Simulation summary

Within harmonic transition-state theory on RPBE//rev-vdW-DF2, the dissociation of adsorbed SiI3 into adsorbed SiI2 and I on Mo(110) (remark: a reactant or product has no intact minimum; further bonds break past the saddle) is found to have a log10 k_fwd (s⁻¹) at 200 °C of 12.1, a log10 k_fwd (s⁻¹) at 300 °C of 12.2 and a log10 k_fwd (s⁻¹) at 400 °C of 12.2.
Within harmonic transition-state theory on rev-vdW-DF2, the dissociation of adsorbed CHCHC into adsorbed CCHC and H on Ru(0001) (remark: this method missed its lab check on barriers) is found to have a log10 k_fwd (s⁻¹) at 200 °C of 7.6, a log10 k_fwd (s⁻¹) at 300 °C of 8.6, a log10 k_fwd (s⁻¹) at 400 °C of 9.3 and a log₁₀(k_−1/s⁻¹), reverse step, per site with θ = 1 for each reacting adsorbate, T = 300 °C of 8.4.
H2* dissociation to 2 H* on the Rh(111) surface covered with 2.5 EtCp per nm² (1.57 nm² of surface per periodic cell) was studied in harmonic transition-state theory on RPBE//rev-vdW-DF2 (remark: an adsorbed state may be short-lived; it may split as it lands; the reactant is unbound in this method, so this means little), where its log10 k_fwd (s⁻¹) at 200 °C equals 9.3, its log10 k_fwd (s⁻¹) at 300 °C equals 9.5 and its log10 k_fwd (s⁻¹) at 400 °C equals 9.7.